Computed values

Within r2SCAN+rVV10 with HSE06 band edges, Fm-3m MgS(100) on Pnma YAlO3(001) is found to have a valence offset (film less substrate) of 1.75 eV and a conduction offset (film less substrate) of -1.77 eV.

Within r2SCAN+rVV10 with HSE06 band edges, Fe(110) on TiO2-ended BaTiO3(001) (cubic perovskite structure) is found to have an electron barrier of 0.118 eV.

Fm-3m Al(111) on C2/m NiPS3(001) was studied in r2SCAN+rVV10 with HSE06 band edges (remark: this method failed a lab check: a barrier's change between two metals on one substrate), where its electron barrier equals 0.967 eV and its hole barrier equals 2.03 eV.

a film of Ti₃AlC₂(0001) on YAlO₃(001), fit 2 was studied in r2SCAN+rVV10 (remark: this method failed a lab check: work of separation), where its work of separation equals 2.70 J/m².

SnGe₇Te₈ (R3m) was studied in r2SCAN+rVV10, where its shear modulus equals 27 GPa and its Young's modulus equals 64 GPa.

Within r2SCAN+rVV10, a film of NaCl(100) on AlP(100) is found to have a work of separation of 0.541 J/m², a shortest distance across of 2.77 Å and an interface dipole of -2.42 eV.

a film of InSb(100) on PbS(100) was studied in r2SCAN+rVV10, where its work of separation equals 0.490 J/m², its shortest distance across equals 2.66 Å and its interface dipole equals 0.672 eV.

Within r2SCAN+rVV10, P-3m1 SrMg2As2(10-11) on F-43m InP(110) is found to have a work of separation of 0.524 J/m², a shortest distance across of 2.46 Å and an interface dipole of -1.31 eV.

Within HSE06 + spin-orbit coupling, Al0.375Ga0.625Sb/In0.0625Ga0.9375Sb on GaSb(001) is found to have an electron barrier from the first layer into the second of -0.371 eV, a hole barrier from the first layer into the second of -0.188 eV, a calculated first layer's gap of 1.06 eV and a calculated second layer's gap of 0.499 eV.

Within r2SCAN+rVV10, Ag(001) on BeAl2O4(100) (olivine structure) (remark: this method failed a lab check: a work of adhesion's change between two substrates) is found to have a work of separation of 1.22 J/m², a work of adhesion (at most twice the metal's surface energy) of 1.22 J/m² and a contact angle of 93.2 degrees.

a TaMoN(001)/ScNbO₄(010) stack was studied in r2SCAN+rVV10 with HSE06 band edges (remark: this method failed a lab check: a barrier's change between two metals on one substrate), where its electron barrier equals 0.869 eV and its hole barrier equals 4.27 eV.

a LaCuO₃(011̄2)/orthorhombic perovskite BaTiO₃(100) stack, fit 2 was studied in r2SCAN+rVV10 with HSE06 band edges (remark: this method failed a lab check: a barrier's change between two metals on one substrate), where its electron barrier equals 1.02 eV and its hole barrier equals 2.50 eV.

GaSi3 on amorphous ZrO2 was studied in r2SCAN with HSE06 band edges (remark: a learned potential made the glass; doubtful), where its hole barrier equals 4.12 eV.

Within r2SCAN+rVV10 with HSE06 band edges, a V₂AlC(0001)/PbI₂(0001) [4H polytype] stack (remark: this method failed a lab check: a barrier's change between two metals on one substrate) is found to have an electron barrier of 0.495 eV and a hole barrier of 1.70 eV.

Within r2SCAN+rVV10, a film of NiSb₂(010) on MgAl₂Se₄(0001) is found to have a shortest distance across of 3.53 Å and an interface dipole of 0.263 eV.

the CdZnTe₂(112) [zincblende (110)]/ZnTe(110) heterointerface was studied in r2SCAN+rVV10 with HSE06 band edges, where its valence offset (film less substrate) equals 0.0293 eV and its conduction offset (film less substrate) equals -0.475 eV.

Within r2SCAN+rVV10, a film of YZn(110) on TaRu(101) is found to have a work of separation of 3.29 J/m², a shortest distance across of 2.72 Å and a contact potential of -1.00 eV.

Within r2SCAN+rVV10 with HSE06 band edges, the La₂SiO₅(100)/GeSe(100) heterointerface is found to have a valence offset (film less substrate) of -2.74 eV and a conduction offset (film less substrate) of 2.17 eV.

Within r²SCAN, HfTa₃C₄ (Pm3̄m) is found to have a bulk modulus of 316 GPa.

a film of Mo₂B(001) on Co₂FeAl(100) was studied in r2SCAN+rVV10, where its work of separation equals 5.95 J/m², its shortest distance across equals 2.40 Å and its contact potential equals 0.622 eV.

the BaMg₂Sb₂(0001)/SnO₂(100) heterointerface was studied in r2SCAN+rVV10 with HSE06 band edges, where its valence offset (film less substrate) equals 3.24 eV and its conduction offset (film less substrate) equals 1.56 eV.

a film of GdAlO₃(100) on SrO₂(001), fit 2 was studied in r2SCAN+rVV10, where its work of separation equals 0.964 J/m², its shortest distance across equals 2.25 Å and its interface dipole equals 1.09 eV.

Within r2SCAN+rVV10 with HSE06 band edges, I4/mmm OsAl2(001) on F-43m InSb(100), fit 2 is found to have a valence offset (film less substrate) of -0.643 eV and a conduction offset (film less substrate) of 0.302 eV.

the Cu₂SiSe₃(010)/AgGaS₂(110) heterointerface was studied in r2SCAN+rVV10 with HSE06 band edges, where its valence offset (film less substrate) equals 1.29 eV and its conduction offset (film less substrate) equals 0.432 eV.